Calculated properties

interstitial H in amorphous InGaZnO4 of low density (5.24 g/cm³), Fermi level at the conduction band minimum, against ½H2 by HISS (remark: a learned potential made the glass; not checked against measurements) -> standard deviation over sites of the formation energy (charge +1) 0.27 eV, standard deviation over sites of the formation energy (charge -1, counting only the hydride at -1) 0.31 eV